Computed values

Compound	Symmetry	System	Method	Density of states within about 0.2 eV of the Fermi energy [states/eV per atom]
CaGa	Cmcm	(100) surface, 7.9 Å film	PW91	0.580